Calculated properties

Crystal; Symmetry; Functional; Remark; Formation energy [eV/atom]
Al5Rh4Nb; P4/mmm, #123; hybrid DFT (HSE06); doubtful: it includes the strain energy of another functional's geometry; -1.16
CdCN2; I-42d, #122; DFT (LDA); doubtful: it includes the strain energy of another functional's geometry; -0.01
CuCaP2; Cmcm, #63; MACE-MPA-0 (machine-learned potential); -; -0.57
CuSc5S8; F-43m, #216; PET-MAD-S 1.6 (machine-learned potential); -; -2.00